B2 CoTi, under biaxial strain of +1% in the (110) plane / MEAM (force field) (remark: without LO-TO splitting) / top zone-centre optical mode 311 cm⁻¹